formula; space group; theory; remark; electron effective mass [mₑ]
Pb5SnSiO8; Imm2, No. 44; DFT-PBEsol; -; 0.45
LaSi2TaO8; I-4, No. 82; r²SCAN+rVV10; doubtful; 4.15
AuRaSeF; P4/nmm, No. 129; DFT (r2SCAN); -; 0.21
Ca2InO3Cl; P4/nmm; DFT (r2SCAN); -; 0.42